At the HLE16 level, Li4Se3S (P3m1) (remark: doubtful) shows a mean clamped-ion dielectric constant of 5.153 and a n_avg (long-wavelength limit, mean over directions) of 2.270.

According to DFT-PBEsol, ScNiAs (scandium nickel arsenide) (F-43m) (remark: doubtful) has a mean clamped-ion dielectric constant of 17.42 and a n_avg (long-wavelength limit, mean over directions) of 4.174.

At the AK13 level, Cs4AuCuAs2 (cesium gold copper arsenide) (C2/m) shows a mean clamped-ion dielectric constant of 5.321 and a n_avg (long-wavelength limit, mean over directions) of 2.307.

According to DFT-PBEsol, Cd2GaPN4 (Pmn21) (remark: doubtful) has a mean clamped-ion dielectric constant of 6.282 and a n_avg (long-wavelength limit, mean over directions) of 2.506.

At the DFT-PBEsol level, Sc2In3N5 (Imm2) (remark: doubtful) shows a mean clamped-ion dielectric constant of 7.339 and a n_avg (long-wavelength limit, mean over directions) of 2.709.

At the DFT-PBEsol level, Lu2Nb2S3O5 (P1) shows a mean clamped-ion dielectric constant of 7.803 and a n_avg (long-wavelength limit, mean over directions) of 2.793.

At the DFT-r2SCAN level, Li2ZnBr4 (lithium zinc bromide) (P-42m) shows a mean clamped-ion dielectric constant of 2.929, a n_avg (long-wavelength limit, mean over directions) of 1.712 and a birefringence n∥ − n⊥ relative to the optic axis of 0.007.

According to DFT-PBEsol, MgAu2Se4 (magnesium gold selenide) (I41/a) (remark: doubtful) has a mean clamped-ion dielectric constant of 18.65 and a n_avg (long-wavelength limit, mean over directions) of 4.318.

At the DFT-PBEsol level, SnZn4Se5 (tin zinc selenide) (Imm2) (-0.5% (001) biaxial strain) (remark: doubtful) shows a mean clamped-ion dielectric constant of 8.661 and a n_avg (long-wavelength limit, mean over directions) of 2.943.

According to DFT-PBEsol, SrPbHf2S4O2 (Imm2) (remark: doubtful) has a mean clamped-ion dielectric constant of 8.113 and a n_avg (long-wavelength limit, mean over directions) of 2.848.

At the DFT-r2SCAN level, InGaAlPAs2 (Cm) shows a mean clamped-ion dielectric constant of 9.794 and a n_avg (long-wavelength limit, mean over directions) of 3.130.

According to DFT-PBEsol, Rb2BiOF5 (I4mm) has a mean clamped-ion dielectric constant of 2.258 and a n_avg (long-wavelength limit, mean over directions) of 1.503.